DFT results

ordered WS1.5Se0.5 (Pmn21, orthorhombic), isolated sheet, 2L | LDA (remark: doubtful) | electron affinity χ: 3.9 eV